DFT results

Within r2SCAN, ZnCd₃Ge₄N₈ (space group No. 1) is found to have a ZnGeN₂–CdGeN₂ mixing energy (Pna21 endmembers as reference) of 15.84 meV per atom.